First-principles data

Task: estimate the r²SCAN result for Ca2Ni2In (Cmmm).
Answer: DOS at the Fermi level 0.64 per eV per atom

Q: What does r²SCAN give for MgRu₂Sn (Fm3̄m, no. 225)?
A: The DOS at the Fermi level is 0.84 per eV per atom.

Q: What does r²SCAN give for Sc4Hf2C3S3 (C2/c)?
A: The DOS at the Fermi level is 0.28 per eV per atom.

Task: estimate the r²SCAN result for SiTa₄Zn (P4/mcc, no. 124).
Answer: DOS at the Fermi level 0.56 per eV per atom

Q: What does r²SCAN give for Ga₃RuSr₂ (P6₃/mmc, no. 194)?
A: The DOS at the Fermi level is 0.54 per eV per atom.

Task: estimate the r²SCAN result for SiTi₅ (Cmmm, no. 65).
Answer: DOS at the Fermi level 0.73 per eV per atom

Task: estimate the r²SCAN result for Sc2Rh3Pd3 (Pmmm).
Answer: DOS at the Fermi level 0.90 per eV per atom

Task: estimate the r²SCAN result for YNi4Au (F-43m).
Answer: DOS at the Fermi level 0.83 per eV per atom

Q: What does r²SCAN give for La₂RhSi (Amm2, no. 38)?
A: The DOS at the Fermi level is 1.00 per eV per atom.

Task: estimate the r²SCAN result for FeRh₂Ti₃ (Cmmm, no. 65).
Answer: DOS at the Fermi level 0.73 per eV per atom

Q: What does r²SCAN give for Cu₂GeNi₃ (Cmmm, no. 65)?
A: The DOS at the Fermi level is 0.36 per eV per atom.

Q: What does r²SCAN give for Ag₅Br₅F₂ (C2/m, no. 12)?
A: The DOS at the Fermi level is 0.34 per eV per atom.

Task: estimate the r²SCAN result for CaPRu₂Si (I4mm, no. 107).
Answer: DOS at the Fermi level 0.53 per eV per atom

Task: estimate the r²SCAN result for Mg₃PdZn₂ (P4/mmm, no. 123).
Answer: DOS at the Fermi level 0.26 per eV per atom

Task: estimate the r²SCAN result for BaPdRuO6 (P312).
Answer: DOS at the Fermi level 0.31 per eV per atom

Task: estimate the r²SCAN result for Ta6MnRu5 (Immm).
Answer: DOS at the Fermi level 0.66 per eV per atom

Q: What does r²SCAN give for AgAu₄Pd₂Pt (P4/mmm, no. 123)?
A: The DOS at the Fermi level is 0.38 per eV per atom.

Q: What does r2SCAN+rVV10 give for C₂La₄Se (R3̄m, no. 166)?
A: The DOS at the Fermi level is 0.52 per eV per atom.

Task: estimate the r2SCAN+rVV10 result for BiLa₄SeTe₂ (P2/m, no. 10).
Answer: DOS at the Fermi level 0.51 per eV per atom

Task: estimate the r²SCAN result for AlCuDy (P6̄2m, no. 189).
Answer: DOS at the Fermi level 0.60 per eV per atom

Task: estimate the r²SCAN result for PdRh₅Sc₆ (Immm, no. 71).
Answer: DOS at the Fermi level 0.48 per eV per atom

Task: estimate the r2SCAN+rVV10 result for Bi₄Ca₃Sc₂ (C2/m, no. 12).
Answer: DOS at the Fermi level 0.11 per eV per atom

Q: What does r²SCAN give for MnP₂Pd₇ (I4/mmm, no. 139)?
A: The DOS at the Fermi level is 0.41 per eV per atom.

Task: estimate the r²SCAN result for Ir₃Pt (R3̄m, no. 166).
Answer: DOS at the Fermi level 1.04 per eV per atom